First-principles data

With harmonic transition-state theory on RPBE//rev-vdW-DF2, we obtain for the reaction OH* → H* + O* on Si-terminated Mo3Si(110) precovered with 17.7 O per nm² (1.35 nm² cell) (remark: the surface itself rearranges; the layer rearranges into a lower form than its reference; the layer has a lower arrangement that the search missed; the barrier may be too high, as the path starts above the reactants' lowest state; counts from the reactant's rearranged layer; the top may be too high, as its layer is in a higher form than the reactant's; may include a further rebuilding of the surface; may be too fast, as any rise to the separated fragments isn't counted) a log10 of the forward rate constant in s⁻¹ at 200 °C of -18.1, a log10 of the forward rate constant in s⁻¹ at 300 °C of -12.8 and a log10 of the forward rate constant in s⁻¹ at 400 °C of -9.0. With r2SCAN+rVV10, we obtain for layered hexagonal ZnO doped with 8.33 cat% Cd, held flat (wz (0001) in-plane lattice, ε∥ = 0%, 1 SQS, Zn44Cd4O48) an average AIM (Bader) charge of Zn of 1.30 e, an average AIM (Bader) charge of Cd of 1.23 e and an average AIM (Bader) charge of O of -1.30 e. Calculations on the intermediate in the aqueous cleavage of the Si-O bond of Si(OH)3-OH by acid hydrolysis with H3O⁺ (4 further explicit waters, etchant at 1 mol/L, associative path; at this point: adduct) with ωB97M-V/SMD//B3LYP-D4 yield a Si–O(leaving group) Wiberg bond index of 0.43, an intrinsic atomic orbital (IAO) charge on the Si center of 1.90 e and an IAO-derived partial atomic charge on the O being displaced of -0.71 e. Calculations on one impact of a neutral 50 eV Ar atom on GaN(0001) at an Cl coverage of 3/4 relative to the outermost Ga atoms (normally incident, straight-line path 1.65 Å from one Cl at a height of 1.8 Å above the top and 1.91 Å from a second Cl at a height of 1.8 Å above the top, Ts = 0 K, depth positive into the host from its highest atom, negative above) with r2SCAN molecular dynamics (remark: the total energy wasn't well conserved; one trajectory, not a mean) yield a slab kinetic energy at 0.8 fs of 0.00 eV, a slab kinetic energy at 5 fs of 0.00 eV, a slab kinetic energy at 9.2 fs of 0.00 eV, a slab kinetic energy at 13.5 fs of 0.11 eV, a slab kinetic energy at 18 fs of 1.14 eV and a slab kinetic energy at 22.9 fs of 4.88 eV. With HSE06 hybrid DFT, we obtain for an O vacancy near the interface of SiO2 on Si3N4 (model 2) (within a-SiO2, 4.2 Å beyond interface 1, first shell of 2 Si) (remark: one site in one model; a metastable level; this method missed its lab check; includes rebonding) a 1D configuration coordinate offset ΔQ, charge states +2/+1 of 8.3 amu^½ Å. With RPBE//rev-vdW-DF2, we obtain for Al(CH3)2 adsorbed on Al-terminated RuAl(100) precovered with 14.9 F per nm² (lateral cell area: 1.07 nm²) (remark: the same calculation in rev-vdW-DF2 missed its lab check on clean surfaces; the surface itself rearranges) a formation energy, ΔE_form, using solid Al, CH4 gas and H2 gas as references of -0.34 eV. Calculations on Si on Sb's site next to Te on Sb's site in zinc-blende GaSb (space group F-43m) (in its lowest form at each charge) with HSE06 hybrid DFT (remark: not checked against measurements) yield a V_rel (q = 0) of -11.3 Å³, a slope of the defect formation energy versus biaxial strain in the (001) plane (tensile positive) for charge state 0 of 44 meV/%, a minimum ∂E_form/∂ε over orientations, uniaxial tension along [110] with lateral relaxation, charge state 0 of 20 meV/% and a strain derivative of the defect formation energy for uniaxial stress along [110] (tensile strain positive), charge state 0, maximum over defect orientations of 23 meV/%. Calculations on interstitial O near the Al2O3/GaAs(001) interface, the GaAs being Ga-terminated (1.0 Å into the amorphous Al2O3 from interface 2, the lower cation-terminated (001) face of GaAs against Al2O3, bonded to 1 Al + 2 Ga at charge +2, bonded to 1 Al + 2 Ga at charge -2, Fermi level at the VBM of GaAs, against O2 molecules) with r2SCAN meta-GGA (remark: one site in one model; the defect moves or rebonds away from this site; not checked against measurements) yield a defect formation energy in charge state -2 of -0.55 eV.